DFT results

With MS2, we obtain for triclinic Co2Ir2Sb4TeSe3 (P1) (remark: doubtful: it includes the strain energy of another functional's geometry) a mixing enthalpy with respect to R3 Ir4Sb4TeSe3 and R3 Co4Sb4TeSe3 of 3.929 meV/atom. Calculations on Co3IrSb4TeSe3 (R3) with MS2 (remark: doubtful: it includes the strain energy of another functional's geometry) yield a mixing enthalpy with respect to R3 Ir4Sb4TeSe3 and R3 Co4Sb4TeSe3 of -0.318 meV/atom. Calculations on rhombohedral CoIr3Sb4TeSe3 (R3) with optB88-vdW+U (remark: doubtful: it includes the strain energy of another functional's geometry) yield a mixing enthalpy with respect to R3 Ir4Sb4TeSe3 and R3 Co4Sb4TeSe3 of 13.57 meV/atom.